First-principles data

1. β-Si₃N₄, Hf(Si)-Oᵢ complex, total magnetization (μB): 0 for q = 0, 1 for q = -1: HSE06 (remark: a lower electronic state was found; one charge is never the lowest (negative U); the carrier changes its orbital on the way; one vibration describes it poorly; such barriers missed their lab check, and real ones can be far lower) non-radiative electron-capture barrier by Marcus theory, starting from charge state 0 0.01 eV, classical hole capture barrier at charge -1 from the configuration coordinate diagram 0.00 eV, Marcus barrier for hole capture in charge state -1 0.00 eV
2. α-SnO in #129, V(O), total magnetization (μB): 1 for q = +1, 0 for q = 0: HISS (remark: one charge is never the lowest (negative U); this method missed its lab check) trap level E_t − E_v (1+/0) 0.29 eV, trap depth E_c − E_t (1+/0) 0.65 eV
3. gas-phase ligand exchange between TiH₃Br and AlH₃ to form TiH₄ and AlH₂Br: collision-limit rate theory on ωB97M-V//ωB97X-D3(BJ) (remark: not checked against measurements; no saddle was found, and the real rate may be far lower; the pair may be trapped as a complex) log10 rate constant (upper bound, cm3 molecule-1 s-1, 100 °C, high-P limit) -15.7, log10 rate constant (upper bound, cm3 molecule-1 s-1, 200 °C, high-P limit) -14.4, log10 rate constant (upper bound, cm3 molecule-1 s-1, 300 °C, high-P limit) -13.5, log10 rate constant (upper bound, cm3 molecule-1 s-1, 400 °C, high-P limit) -12.8
4. Ge (Fd-3m) with Zn on 0.781% of the Ge sites (3.4×10²⁰ cm⁻³), periodic array of neutral dopants, at the undoped r2SCAN lattice, no spin-orbit coupling, conduction band edge taken at L: r²SCAN (remark: not checked against measurements) ΔE_C on doping, lowest sublevel of the split edge 0.030 eV, spectral weight of the lowest level of the split conduction band edge 74 %, energy shift on doping of the second-lowest component of the split conduction band minimum 0.094 eV, spectral weight of the second-lowest CBM-derived level 19 %
5. monoclinic HfO2 in P21/c, Mg on Hf's site next to a vacancy of O, on the O site with 3 Hf neighbours at a mean 2.08 Å, net spin 1 μB at charge -1 and 0 μB at charge -2, in a metastable form at charge -2: r²SCAN mass-weighted displacement ΔQ between charge states -1 and -2 2.76 amu^½ Å, maximum atomic displacement between charge states -1 and -2 0.15 Å
6. the gas-phase abstraction Rh(MeCp)(chd) + O → Rh(cyclo[C(CH2)CHCHCHCH])(chd) + OH, chd: 1,3-cyclohexadiene: PW6B95-D3(BJ)//ωB97X-D3(BJ) (remark: the same calculation in ωB97M-V missed its lab check on transition metals' reaction enthalpies) ΔH_rxn at 298 K -52.9 kJ mol⁻¹
7. In_Hf defect near the interface between amorphous HfO₂ and the amorphous InGa₃Zn₂O₈ beneath it, layer: amorphous HfO₂, distance from interface 1: 5.7 Å, bonded atoms: 7 O: HSE06 (remark: one site in one model; involves a charge at which the stack's own anions bond to each other; this method missed its lab check) +1/-1 trap level above the valence band edge of amorphous InGa₃Zn₂O₈ 1.67 eV, E_c − E(+1/-1), amorphous InGa₃Zn₂O₈ 1.19 eV, +1/-1 trap level above the valence band edge of amorphous HfO₂ 1.15 eV, E_c − E(+1/-1), amorphous HfO₂ 4.40 eV
8. a-In–Ga–Zn–O with cation ratio In:Ga:Zn = 1:3:6, Ga atom (bonded to 4 O at 1.85 to 1.87 Å), pristine structure from quench run 8: r2SCAN with semicore states (remark: such values missed their lab check; a learned potential made the glass; the sign means little, as η is near 1) ⁷¹Ga quadrupolar coupling constant C_Q -9.9 MHz
9. BP (F-43m) with a substitutional selenium concentration of 2.7×10²¹ cm⁻³ (6.25% of the phosphorus sublattice), neutral dopants in a periodic supercell, undoped r2SCAN lattice parameters, without SOC: HSE06 on r2SCAN geometries (remark: not checked against measurements) change in VBM energy due to doping, with the host atom cores as reference -0.137 eV, Bloch character retained by the valence band edge 99 %, Se share of the VB edge 3.0 %, energy shift of the bottom of the conduction band on doping, with the cores of the host atoms lined up -0.208 eV, spectral weight P_Km(k) of the conduction band edge state 96 %, Se character at the bottom of the conduction band 6.3 %
10. HfC in Fm-3m, Mo migration by the interstitial mechanism: PBEsol on r2SCAN geometries (remark: not checked against measurements) migration barrier in all three dimensions 0.66 eV, highest saddle-point energy along the Mo diffusion path relative to bulk Mo 10.63 eV
11. WSi₂, (320)-oriented surface, unreconstructed, vicinal (110), C11b structure: PBEsol (remark: not checked against measurements) work function Φ 4.54 eV
12. a-InGaZnO₄ with 6.9 surface OH sites per nm², band of the Ga-O stretch of OH bonded to Ga (the higher in wavenumber of 2 such; one mode per cell) at the reacting site before the step O-HfCl3* + H2O → O-HfCl2(OH)* + HCl (earlier: HfCl4 binds at O-H and loses Cl as HCl), cell covering 1.2 square nanometres: PBEsol (remark: such values missed their lab check in r2SCAN+rVV10; one small patch, and a learned potential made the glass; other bonds also changed, which the equation doesn't show) harmonic vibrational wavenumber ν̃ 669 cm⁻¹
13. O vacancy with added H near the interface of Hf₀.₅Zr₀.₅O₂/SiO₂ on Si(001), 0.1 Å into the amorphous SiO2 from interface 2, the first interface of SiO2 with Hf0.5Zr0.5O2: r²SCAN (remark: one site in one model; not checked against measurements) energy of passivation with H₂ molecules as the source or sink of atoms (E_F midway between the Si VBM and CBM, negative if exothermic) -1.03 eV
14. ZnO in P63mc, wurtzite structure, in biaxial tension in (11-20), equal strains in the plane, free along its normal: r²SCAN in-plane normal stress in the [0001] direction at the highest stress (tensile positive, compressive negative) 24.6 GPa, in-plane normal stress perpendicular to [0001] at maximum stress (tension positive) 25.4 GPa, shortest Zn–O bond length at peak stress among bonds present in the unstrained crystal 2.03 Å, d_max(Zn–O) at peak stress over pairs that are neighbors at zero strain 2.24 Å
15. Si₀.₅Ge₀.₅(100) with Si–OH and Ge–H on every dimer, alternating between the two sides of the row, etch step (*GeH)(*Si)2Si(OH) + H2O(g) + H2O(g) → (*Si)2Si(OH)2 + *GeH2 + H2O(g) (H2O breaking the Si-Ge dimer bond, with a second H2O as the proton's relay), reactant geometry at Si: r(Si–O) = 1.66, r(Si–Si) = 2.35 and 2.36, r(Si–Ge) = 2.47 Å, scissile bond 2.47 Å, A_cell = 1.22 nm²: HSE06-D3(BJ)//r2SCAN+rVV10 with a ωB97M-V cluster correction (remark: r2SCAN+rVV10 missed its lab check on barriers; one random arrangement of the alloy) ΔE‡ relative to the adsorbed reactants 1.18 eV, transition-state energy relative to the separated reactants -0.06 eV, activation energy of the reverse reaction starting from the adsorbed products 1.36 eV
16. nitrogen vacancy near the interface of (0001)-oriented Al₀.₂₅Ga₀.₇₅N with Al₂O₃, depth 3.5 Å in Al₀.₂₅Ga₀.₇₅N, interface 2 = N-polar (0001̄) Al₀.₂₅Ga₀.₇₅N meeting Al₂O₃, 4 Ga nearest neighbours: TASK (remark: one site in one model; shallow levels aren't counted) most stable defect charge state with the Fermi energy at the valence-band maximum of Al₀.₂₅Ga₀.₇₅N 3 e, lowest-energy charge state with the Fermi level at the Al₀.₂₅Ga₀.₇₅N CBM -1 e
17. amorphous indium-zinc oxide (1:5 In:Zn), O atom (bonded to 2 In and 3 Zn; 3.71 Å from the defect) at an O vacancy holding two H (charge +2; as one H on metal and a hydroxyl; the missing O was bonded to 2 In and 2 Zn; nearest metals Zn at 1.8 Å, In at 2.4 Å, In at 2.4 Å, Zn at 2.8 Å and Zn at 3.6 Å): HSE06 on r2SCAN geometries (remark: such values missed their lab check; a learned potential made the glass) electric quadrupole coupling constant C_Q of the O-17 nucleus -1.45 MHz
18. sinoite (Si₂N₂O), N(O)-O(N) complex, charge -1, spin 1/2, about C1 symmetry, nucleus: O with 2 Si at 1.61 to 1.63 Å, 1.61 Å from the atom with the most spin: HSE06 (remark: this charge is never the stable one) net p-electron spin within the atom's projector augmented-wave sphere 0.064 electrons
19. pristine tetragonal W₂N (001), isostructural with β-Mo₂N, ordered monolayer of the amine C18H39N (R-NH2 → RNH2*, R = octadecyl), grafting density 3.64 molecules/nm², 2 per simulation cell: BEEF-vdW on rev-vdW-DF2 geometries (remark: not checked against measurements; the uncoated surface has a lower, rebuilt form) average reaction energy per adsorbate (uncoated surface and gas as reference, negative = favourable) -2.05 eV
20. orthorhombic Hf0.5Zr0.5O2(100) on amorphous SiO2, Zr atom (bonded to 1 H at 2.00 Å and 6 O at 2.06 to 2.20 Å; bonded to the added H; 1.6 Å into the orthorhombic Hf0.5Zr0.5O2 from the interface) at an O vacancy with added 2 H (charge +2; at the interface) in a stack: HSE06 ΔSCF (remark: atoms' shifts narrowly missed their lab check; one small model of the interface; the alloy is an ordered stand-in) Zr 3d BE shift vs. the same atom without the defect 0.80 eV
21. amorphous indium-gallium oxide (2:1 In:Ga), Ga atom (bonded to 4 O at 1.81 to 1.95 Å), pristine structure from quench run 3: LAK on r2SCAN geometries (remark: such values missed their lab check; a learned potential made the glass) ⁷¹Ga quadrupolar coupling constant C_Q -10.8 MHz
22. WSe₂, lattice W atom given an initial recoil energy, 2H, bonded to 6 Se, 150-atom periodic cell, 0 K, lattice optimised with r2SCAN+rVV10, four-index PKA direction [-0.32 1 -0.68 -0.47], 16° from the closest bond, path 0.7 Å from the Se atom lying 2.4 Å ahead: r2SCAN molecular dynamics peak kinetic energy of any non-PKA atom (27.1 eV recoil) 13.9 eV, peak kinetic energy of any non-PKA atom (29.7 eV recoil) 15.4 eV, peak kinetic energy of any non-PKA atom (35.7 eV recoil) 19.0 eV, peak kinetic energy of any non-PKA atom (39.1 eV recoil) 21.0 eV, peak kinetic energy of any non-PKA atom (42.8 eV recoil) 23.2 eV
23. additional silver atom in the amorphous GeSe matrix, mean of per-cell minimum-energy sites: HSE06 on r2SCAN geometries (remark: not checked against measurements; a learned potential made the glass; a charge between them is left out, as it didn't stay on the guest) trap level E_t − E_v (1+/1-) 0.69 eV
24. amorphous Ga-Zn oxide (Ga:Zn = 1:5), O atom (bonded to 1 Ga and 3 Zn; 3.00 Å from the defect) at an O vacancy holding one H (charge +1; as H on metal; the missing O was bonded to 2 Ga and 1 Zn; nearest metals Ga at 1.9 Å, Ga at 2.0 Å, Zn at 2.6 Å, Zn at 3.0 Å and Zn at 3.4 Å): r²SCAN (remark: such values missed their lab check; a learned potential made the glass; the sign means little, as η is near 1) electric quadrupole coupling constant C_Q of the O-17 nucleus 3.40 MHz, asymmetry parameter of the nuclear quadrupole interaction 0.97